DFT results

| Formula | Space group | Method | Relative mass loss Δm/m0 for the first Te removal step [%] |
|---|---|---|---|
| trigonal GaSbTeZn | P3m1 | r2SCAN+rVV10 | 33.2 |